According to r2SCAN on r2SCAN+rVV10 geometries, a surface Si atom (bonded to Si and 2 Ge, and to C of the adsorbate; 0.5 Å below the adsorbate-free surface's top heavy atom) beside reacted Pt(MeCp)Me3 (split into C8H13Pt (on Ge and Si) and CH3 (on Si)) on pristine Si₀.₅Ge₀.₅(100) with buckled dimers in a p(2×2) arrangement (coverage = 0.82/nm2) (remark: one random arrangement of the alloy; other products may be lower) has a Bader charge of Si (ground state) of 0.60 e and a Bader charge of Si (with the core hole, counting its charge) of -0.40 e.

According to ωB97M-V//ωB97X-D3(BJ), the reaction of Zr(OH)₃Cl with H₂O to form Zr(OH)₄ and HCl in the gas phase (remark: this method missed its lab check on activation energies; the saddle lies below the separated products) has an activation enthalpy at 298 K (from separated reactants, singlet path) of 19.8 kJ/mol.

According to GGA-PBEsol, the band of the O-H stretch of hydrogen-bonded OH bonded to three Ti (the higher in wavenumber of 2 such; one mode per cell) at the reacting site after the step O-H* + MoO2Cl2 → O-MoO2Cl* + HCl on TiN(111), with a full layer of O in the places of the next N, and H on one O in three (0.9 nm² cell) (remark: an idealized termination; the product may have lower forms) has a mean length of the stretching bonds of 0.996 Å.

According to r2SCAN meta-GGA, N on P's site next to O on P's site in zinc-blende GaP [F-43m] (charge +1, Cs symmetry, local vibrational mode: the 3rd highest of 6, shared by the defect's N and O) has a share of the mode's kinetic energy (on the defect's N) of 0.67, a share of the mode's kinetic energy (on the defect's O) of 0.18 and an angle of the motion from a ⟨111⟩ direction (for the defect's N) of 0 degrees.

According to rev-vdW-DF2 on r2SCAN+rVV10 geometries, one Kr atom in amorphous TiSi2O6 (at one cell's bottleneck, in a ring of 3 Ti, 4 Si and 7 O atoms, centred 2.19 Å from the nearest atom of the undisturbed glass, closest contact Kr to O 2.66 Å) (remark: not checked against measurements; a learned potential made the glass) has a barrier to permeation (highest point of the easiest path through the glass, relative to the free gas) of 2.18 eV.

At the GGA-PBEsol level, the band of the antisymmetric C-H stretch of CH3 bonded to N (the higher in wavenumber of 2 such; 3 modes per cell) at the reacting site after the step O-H* + Hf(NMe2)4 → O-Hf(NMe2)3* + HNMe2 on OH/NH-terminated β-Si₃N₄(0001) (6.0 OH nm⁻², 6.0 NH nm⁻²) (1.5 nm² surface cell) (remark: such values missed their lab check in r2SCAN+rVV10; the product may have lower forms) shows a harmonic wavenumber (intensity-weighted mean) of 3016 cm-1.

According to PBEsol on HSE06 geometries, F on O's site next to interstitial H in ZrSiO4 [I41/amd] (charge +1, spin 1/2, about C1 symmetry, nucleus: Zr with 7 O at 2.12 to 2.49 Å and 1 F at 2.35 Å, with the most spin) (remark: not checked against measurements; this charge is never the stable one) has a quadrupole coupling eQVzz/h of ⁹¹Zr of 45.5 MHz.

At the HSE06 hybrid DFT level, F on O's site in amorphous In-Ga oxide (In:Ga = 3:1) (mean over sites) (remark: a learned potential made the glass; not checked against measurements; the sites that gave a value needn't be typical; some of the neutral vacancies are shallow in r2SCAN, and may ionise in a larger cell) shows a Fermi level, counted upwards from the conduction band minimum, at which the ion takes two electrons and parts into a neutral O vacancy and a distant ion (charge +1) of 0.96 eV.